Simulation summary

Hf3TiC2N2 (P4mm) by GGA-PBE -> ΔH$_f$ -1.38 eV atom⁻¹
In5P3As2 (R3m) by GFN1-xTB (tight binding) (remark: without LO-TO splitting) -> highest optical phonon frequency at Γ 345 cm-1
Ge$_2$Ga$_2$S$_5$ (P-3m1) by DFT-LDA -> density of states within about 0.2 eV of the Fermi energy 0.134 states/eV per atom, elastic modulus C$_{11}$ 78.82 GPa, elastic modulus C$_{12}$ 95.17 GPa, elastic modulus C$_{13}$ 29.87 GPa, elastic modulus C$_{33}$ 65.67 GPa, elastic modulus C$_{44}$ 2.71 GPa
B2 CoSi by MS2 -> density of states within about 0.2 eV of the Fermi energy 0.166 states/eV per atom, mean magnitude of the group velocity on the Fermi surface 6.921 10⁵ m/s, spin polarization P close to the Fermi level 9.05 %, largest atomic spin magnetic moment 0.928 μ_B
ordered Ba₀.₅Sr₀.₅HfO₃ (P4/mmm), [001] axis strained by +2.4%, remaining dimensions unchanged by rev-vdW-DF2 -> theoretical bandgap 3.57 eV
TaNbP$_2$ (Imm2), +2.4% biaxial strain in (010), no Poisson relaxation by GGA-PBE -> mean nearest-neighbour distance 2.576 Å, shortest center-to-vertex distance in the Ta coordination polyhedron 2.570 Å, longest Ta bond length in the first coordination shell 2.581 Å
RuIrO$_4$ (Cmmm), -2.25% isotropic strain within the (100) plane by MACE-MPA-0 (machine-learned potential) -> strain energy 19.08 meV per atom, average of the two in-plane principal stresses (tension taken as positive) -12.98 GPa
HfZr$_4$Se$_{10}$ (R-3m) by MACE-MPA-0 (machine-learned potential) -> Hill shear modulus 41.58 GPa, E$_{Hill}$ 106.6 GPa, elastic modulus C$_{11}$ 233.3 GPa, elastic modulus C$_{12}$ 51.05 GPa, elastic modulus C$_{13}$ 28.32 GPa, elastic modulus C$_{33}$ 107.7 GPa
rutile TiO$_2$, external pressure of 4.5 GPa by GW (G0W0 from PBE) -> theoretical direct band gap 3.198 eV [experiment: TiO2 (rutile, P42/mnm) at ambient pressure: smallest direct gap 3.2 eV]
LaGa2 (P6/mmm) by PET-OMat-S (machine-learned potential) (remark: without LO-TO splitting) -> highest optical phonon frequency at Γ 233 cm-1
Pt$_2$Si$_3$ (P6$_3$/mmc), -0.75% isotropic strain within the (0001) plane by GGA-PBE -> volume per atom 16.1 Å^3/atom
GePSe$_3$ (C2/m) by WC -> harmonic average of the effective mass of holes over crystal directions 0.421 m0